| Formula | Symmetry | Case | Theory | Remark | Result |
|---|---|---|---|---|---|
| aqueous-phase Ge–H bond breaking by the NH2O⁻ ion in GeH2(GeH3)-H (a molecular model of germanium) | - | 3 additional explicit water molecules, 1 M etchant, associative mechanism | ωB97M-V/SMD//B3LYP-D4 | this method missed its lab check; no saddle was found, so a constrained structure stands in for it | Gibbs energy of the second transition state relative to the separated reactants (Ge-H breaks, 25 °C) 117.1 kJ/mol |
| α-cristobalite SiO2(101) with a single-silanol density of 4.9 nm⁻² | - | band of the Mo-N stretch of N bonded to two C and Mo (3 modes per cell) at the reacting site after the step O-H* + Mo(NMe2)4 → O-Mo(NMe2)3* + HNMe2, cell area 1.6 nm² | r2SCAN+rVV10 | the product may have lower forms; less sure, as it couples to atoms that were held | share of the named motion in the band 40 % |
| conversion of C6H6* and O* to OH* and cyclic CCHCHCHCHCH* on rhodium (100) | - | - | r2SCAN+rVV10//rev-vdW-DF2 | not checked against measurements | reaction energy (each species adsorbed separately) 0.90 eV |
| a single Ta adatom on Mg(0001) | - | - | r2SCAN+rVV10 | - | distance to the nearest Mg atom (at the easiest hop's saddle) 2.67 Å; height above the clean surface's outermost atom (at the easiest hop's saddle) 1.78 Å; magnitude of its Hirshfeld spin moment (at the easiest hop's saddle) 3.26 μB |
| reconstructed OH-terminated amorphous InGaZnO4 surface with 3.4 HCl/nm² added | - | recoil ejection of ZnCl from the surface, single-trajectory MD, 5.227 eV recoil of the whole ZnCl group along the outward surface normal, 2 Zn-O bonds to the surface, Zn 1.08 Å below the highest atom, 1.16 nm² cell, 0 K, departing fragment including ligands taken along by the kicked atoms and excluding any that broke off | r2SCAN molecular dynamics | may be off, as the trajectory didn't conserve energy well; a learned potential made the glass | magnetic moment within the departing fragment's atomic spheres (at 16.3 fs) 0.00 μB; magnetic moment within the departing fragment's atomic spheres (at 34.3 fs) 0.00 μB; magnetic moment within the departing fragment's atomic spheres (at 56.8 fs) 0.00 μB; magnetic moment within the departing fragment's atomic spheres (at 85.3 fs) 0.00 μB; magnetic moment within the departing fragment's atomic spheres (at 121.3 fs) 0.00 μB; magnetic moment within the departing fragment's atomic spheres (at 167.8 fs) 0.00 μB |
| iridium monosilicide | Pnma | He diffusing interstitially, He kick-out mechanism on the Si sublattice, rate-limiting saddle for three-dimensional diffusion, 2 Si and 4 Ir around He, host Si relaxed off-site | DFT (r2SCAN) | rough, from a coarse k-mesh | relaxation volume 9.7 Å³ |
| β-gallium oxide | - | Ga_i-Zn_Ga complex, charge +2, on the Ga site with 4 O at 1.84 to 1.87 Å, atom: Zn with 4 O at 1.85 to 2.00 Å and 1 Ga at 2.45 Å, part of the defect | DFT (r2SCAN) | - | Bader charge of Zn (ground state) 1.25 e |
| isolated W adatom on W(110) with in-surface Mo at a concentration of 1/4 ML | - | - | r2SCAN+rVV10 | the added element's arrangement is assumed | distance to the nearest W atom (at its lowest site) 2.45 Å; height above the clean surface's outermost atom (at its lowest site) 1.81 Å; Bader charge (at its lowest site) -0.22 e; magnitude of its Hirshfeld spin moment (at its lowest site) 0.00 μB |
| gas-phase dissociation Te(NEt2)(OH) → Te(OH) + NEt2 | - | - | CCSD(T)//ωB97X-D3(BJ) | not checked against measurements | bond dissociation energy at 0 K 2.04 eV |
| Zn and Hf co-doped wurtzite AlN (16.7% and 16.7% of cation sites, respectively) | - | +3% biaxially strained (0001) film, disorder represented by a single Al32Zn8Hf8N48 SQS, concerted polarization flip through the flat-layered hexagonal structure | DFT (r2SCAN) | the same calculation in r2SCAN+rVV10 missed its lab check; real films switch at far lower fields | intrinsic coercive field from the path's steepest slope (forward) 16.9 MV/cm; intrinsic coercive field from the path's steepest slope (backward) 16.3 MV/cm |
| reaction MoH2(cyclo[CCHCHCHCH])(Cp)* → MoH2(Cp)* + cyclo[CCHCHCHCH]* on Si-terminated hexagonal MoSi2(10-11) | - | - | harmonic transition-state theory on rev-vdW-DF2 | this method missed its lab check on barriers | log10 of the forward rate constant in s⁻¹ (200 °C) 9.9; log10 of the forward rate constant in s⁻¹ (300 °C) 10.4; log10 of the forward rate constant in s⁻¹ (400 °C) 10.8; log10 of the backward rate constant in s⁻¹ (300 °C, per site at unit coverages) 4.0 |
| oxygen vacancy near the a-ZrO2/a-Al2O3 interface | - | site in the amorphous Al2O3 film, 5.2 Å off interface 1, CN = 3 (Al) | hybrid DFT (HSE06) | one site in one model; a metastable level; a nearby site is lower; a lower state of another sort isn't counted; a lower structure may be missing; this method missed its lab check | transition level above valence band of amorphous ZrO2 (+2/+1) 2.80 eV; transition level below conduction band of amorphous ZrO2 (+2/+1) 2.27 eV; transition level above valence band of amorphous Al2O3 (+2/+1) 2.67 eV; transition level below conduction band of amorphous Al2O3 (+2/+1) 2.77 eV |